Computed values

| Crystal | Case | Theory | Remark | Result |
|---|---|---|---|---|
| atomic Cl adsorbed on TiN(111), with a full layer of O in the places of the next N | coverage 1.08 per nm² | r2SCAN+rVV10 | an idealized termination; a bond of the surface opens | shortest bond from adsorbate Cl to surface Ti 2.19 Å |
| ClF3 adsorbed on bare TiSi2(001), Strukturbericht type C54 | coverage 0.64 per nm², reacted: split into Cl (on Ti) and 3 × F (on Ti), 3 Cl-F bonds opened | r2SCAN+rVV10 | the thin slab distorts; the surface is metastable, as it has a lower form | shortest bond from adsorbate Cl to surface Ti 2.25 Å; shortest bond from adsorbate F to surface Ti 1.79 Å |